Calculated properties

PET-OMat-S (machine-learned potential) gives V_Na× (site 1 of 2) in As2K3Na2Rb [P3m1] (relative to the pure elements, supercell of 32 atoms) a defect formation energy of 1.00 eV.

HSE06 hybrid DFT gives N_i× in C3Nb2Zr [Immm] (relative to the pure elements, supercell of 30 atoms) (remark: doubtful: it includes the strain energy of another functional's geometry) a defect formation energy of 3.20 eV.

r2SCAN meta-GGA predicts that V_O× in Ba2O6PdZr [Fm-3m] (relative to the pure elements, supercell of 40 atoms) has a defect formation energy of 2.54 eV.

HSE06 hybrid DFT predicts that La_Mn× in Ir3La2Mn [R-3m] (relative to the pure elements, supercell of 24 atoms) (remark: doubtful: it includes the strain energy of another functional's geometry) has a defect formation energy of 1.17 eV.